1. CaO3 in Aea2, +1.5% biaxial strain in the (001) plane: r²SCAN atomic volume 12 Å3/atom